DFT results

We ran HSE06-D3(BJ)//r2SCAN+rVV10 on a neutral As atom on Si's site in clean Si(001)-2×1 with its top two layers of Ge (2.36 nm² cell) (remark: r2SCAN+rVV10 missed its lab check; its electronic state is in doubt; the reference has a trapped carrier, so it depends on that one's depth) and found that its segregation energy from layer 9 to layer 4 (beneath a dimer row), negative if favorable is -0.31 eV.